Computed values

C13H16O2 (C2) | r²SCAN+rVV10 | mean Bader basin volume V_Bader of C: 9.3 Å^3 | mean Bader basin volume V_Bader of H: 6.5 Å^3 | mean Bader basin volume V_Bader of O: 16.3 Å^3
Rh7Pt5 (C2/m, no. 12) | r²SCAN | mean Bader basin volume V_Bader of Rh: 13.5 Å^3 | mean Bader basin volume V_Bader of Pt: 15.6 Å^3
CsMgAsCl6 (P312, no. 149) | r²SCAN+rVV10 | mean Bader basin volume V_Bader of Cs: 38.6 Å^3 | mean Bader basin volume V_Bader of Mg: 5.5 Å^3 | mean Bader basin volume V_Bader of As: 13.9 Å^3 | mean Bader basin volume V_Bader of Cl: 32.1 Å^3
Hg2Co2O2(SO4)2·H2O (Pbcm, no. 57) | r²SCAN+U | mean Bader basin volume V_Bader of Hg: 21.2 Å^3 | mean Bader basin volume V_Bader of Co: 9.3 Å^3 | mean Bader basin volume V_Bader of H: 1.5 Å^3 | mean Bader basin volume V_Bader of S: 3.5 Å^3 | mean Bader basin volume V_Bader of O: 14.0 Å^3
Y2NiC4 (Ibam, no. 72) | r²SCAN | mean Bader basin volume V_Bader of Y: 13.8 Å^3 | mean Bader basin volume V_Bader of Ni: 11.9 Å^3 | mean Bader basin volume V_Bader of C: 12.8 Å^3
SrZn5 (P6/mmm) | r²SCAN | mean Bader basin volume V_Bader of Sr: 18.7 Å^3 | mean Bader basin volume V_Bader of Zn: 18.1 Å^3
Zr3Co2Rh (P4/mmm) | r²SCAN | mean Bader basin volume V_Bader of Zr: 14.2 Å^3 | mean Bader basin volume V_Bader of Co: 18.6 Å^3 | mean Bader basin volume V_Bader of Rh: 21.8 Å^3
PbUO4 (lead uranate) (C2/c, no. 15) | r²SCAN | mean Bader basin volume V_Bader of Pb: 23.5 Å^3 | mean Bader basin volume V_Bader of U: 14.4 Å^3 | mean Bader basin volume V_Bader of O: 14.8 Å^3
CsScNpS5 (Cmcm, no. 63) | r²SCAN+rVV10 | mean Bader basin volume V_Bader of Cs: 34.9 Å^3 | mean Bader basin volume V_Bader of Sc: 10.2 Å^3 | mean Bader basin volume V_Bader of Np: 18.1 Å^3 | mean Bader basin volume V_Bader of S: 28.2 Å^3
C12H18Dy2N2NiO20 (P-1, no. 2) | r²SCAN+U+rVV10 | mean Bader basin volume V_Bader of N: 10.3 Å^3 | mean Bader basin volume V_Bader of H: 4.0 Å^3 | mean Bader basin volume V_Bader of Dy: 13.0 Å^3 | mean Bader basin volume V_Bader of Ni: 9.0 Å^3 | mean Bader basin volume V_Bader of C: 6.0 Å^3 | mean Bader basin volume V_Bader of O: 16.4 Å^3
NaSrCd2F8 (Pmmm, no. 47) | r²SCAN | mean Bader basin volume V_Bader of Na: 8.0 Å^3 | mean Bader basin volume V_Bader of Sr: 15.7 Å^3 | mean Bader basin volume V_Bader of Cd: 13.6 Å^3 | mean Bader basin volume V_Bader of F: 14.1 Å^3
MgMn2O4 (magnesium manganite) (Cm, no. 8) | r²SCAN+U | mean Bader basin volume V_Bader of Mg: 4.9 Å^3 | mean Bader basin volume V_Bader of Mn: 8.6 Å^3 | mean Bader basin volume V_Bader of O: 13.3 Å^3
CaCu2 (Imma, no. 74) | r²SCAN | mean Bader basin volume V_Bader of Ca: 13.9 Å^3 | mean Bader basin volume V_Bader of Cu: 20.4 Å^3
Fr2RbYBr6 (Fm-3m, no. 225) | r²SCAN+rVV10 | mean Bader basin volume V_Bader of Fr: 50.6 Å^3 | mean Bader basin volume V_Bader of Rb: 25.6 Å^3 | mean Bader basin volume V_Bader of Y: 14.3 Å^3 | mean Bader basin volume V_Bader of Br: 45.4 Å^3
C13H10Cl2N2O (P-1, no. 2) | r²SCAN+rVV10 | mean Bader basin volume V_Bader of C: 9.2 Å^3 | mean Bader basin volume V_Bader of H: 6.0 Å^3 | mean Bader basin volume V_Bader of O: 17.6 Å^3 | mean Bader basin volume V_Bader of N: 18.1 Å^3 | mean Bader basin volume V_Bader of Cl: 29.7 Å^3
SrRuO3 (C2/c) | r²SCAN | mean Bader basin volume V_Bader of Sr: 17.3 Å^3 | mean Bader basin volume V_Bader of Ru: 11.4 Å^3 | mean Bader basin volume V_Bader of O: 13.6 Å^3
KRaSiO3(OH) (P21) | r²SCAN | mean Bader basin volume V_Bader of K: 19.9 Å^3 | mean Bader basin volume V_Bader of Ra: 29.4 Å^3 | mean Bader basin volume V_Bader of H: 1.5 Å^3 | mean Bader basin volume V_Bader of Si: 3.0 Å^3 | mean Bader basin volume V_Bader of O: 18.4 Å^3
Y4MgSe5 (I4/m, no. 87) | r²SCAN | mean Bader basin volume V_Bader of Y: 16.3 Å^3 | mean Bader basin volume V_Bader of Mg: 6.2 Å^3 | mean Bader basin volume V_Bader of Se: 32.4 Å^3
NbWIr2 (Pmmm) | r²SCAN | mean Bader basin volume V_Bader of Nb: 12.2 Å^3 | mean Bader basin volume V_Bader of W: 13.6 Å^3 | mean Bader basin volume V_Bader of Ir: 17.8 Å^3
BaSrCuAl (R3m, no. 160) | r²SCAN+rVV10 | mean Bader basin volume V_Bader of Ba: 44.9 Å^3 | mean Bader basin volume V_Bader of Sr: 37.7 Å^3 | mean Bader basin volume V_Bader of Cu: 30.2 Å^3 | mean Bader basin volume V_Bader of Al: 29.6 Å^3
Ba4TiAs4 (P-43n, no. 218) | r²SCAN+rVV10 | mean Bader basin volume V_Bader of Ba: 30.2 Å^3 | mean Bader basin volume V_Bader of Ti: 11.5 Å^3 | mean Bader basin volume V_Bader of As: 43.1 Å^3
ordered TiIn0.5Ga0.5 (P4/mmm, no. 123) | r²SCAN | mean Bader basin volume V_Bader of Ti: 13.0 Å^3 | mean Bader basin volume V_Bader of In: 22.5 Å^3 | mean Bader basin volume V_Bader of Ga: 20.4 Å^3
Pt2Zn3In2 (P63/mmc) | r²SCAN | mean Bader basin volume V_Bader of Pt: 23.6 Å^3 | mean Bader basin volume V_Bader of Zn: 13.8 Å^3 | mean Bader basin volume V_Bader of In: 19.0 Å^3
Cs2GaNpBr6 (C2/m, no. 12) | r²SCAN+U | mean Bader basin volume V_Bader of Cs: 43.4 Å^3 | mean Bader basin volume V_Bader of Ga: 23.5 Å^3 | mean Bader basin volume V_Bader of Np: 22.0 Å^3 | mean Bader basin volume V_Bader of Br: 44.4 Å^3
Ba6In2O (Fm-3m, no. 225) | r²SCAN | mean Bader basin volume V_Bader of Ba: 34.1 Å^3 | mean Bader basin volume V_Bader of In: 63.5 Å^3 | mean Bader basin volume V_Bader of O: 15.7 Å^3
Ag3Mg2P5O16 (P2/c, no. 13) | r²SCAN | mean Bader basin volume V_Bader of Ag: 20.6 Å^3 | mean Bader basin volume V_Bader of Mg: 4.7 Å^3 | mean Bader basin volume V_Bader of P: 2.8 Å^3 | mean Bader basin volume V_Bader of O: 15.1 Å^3
Fe5C2 (C2/c, no. 15) | r²SCAN | mean Bader basin volume V_Bader of Fe: 9.6 Å^3 | mean Bader basin volume V_Bader of C: 8.8 Å^3
NiCu3 (Pmmn, no. 59) | r²SCAN | mean Bader basin volume V_Bader of Ni: 11.3 Å^3 | mean Bader basin volume V_Bader of Cu: 11.1 Å^3
Ba2Pd6SnP (R-3m) | r²SCAN | mean Bader basin volume V_Bader of Ba: 27.0 Å^3 | mean Bader basin volume V_Bader of Pd: 21.7 Å^3 | mean Bader basin volume V_Bader of Sn: 22.1 Å^3 | mean Bader basin volume V_Bader of P: 15.5 Å^3
Rb2TiSeS2 (Cmcm, no. 63) | r²SCAN+rVV10 | mean Bader basin volume V_Bader of Rb: 28.1 Å^3 | mean Bader basin volume V_Bader of Ti: 9.8 Å^3 | mean Bader basin volume V_Bader of Se: 44.7 Å^3 | mean Bader basin volume V_Bader of S: 30.9 Å^3
Ta3WMn8 (P1, no. 1) | r²SCAN | mean Bader basin volume V_Bader of Ta: 15.7 Å^3 | mean Bader basin volume V_Bader of W: 18.7 Å^3 | mean Bader basin volume V_Bader of Mn: 12.6 Å^3
BaRhIn3Sn (Pmma) | r²SCAN | mean Bader basin volume V_Bader of Ba: 28.5 Å^3 | mean Bader basin volume V_Bader of Rh: 22.1 Å^3 | mean Bader basin volume V_Bader of In: 26.1 Å^3 | mean Bader basin volume V_Bader of Sn: 27.3 Å^3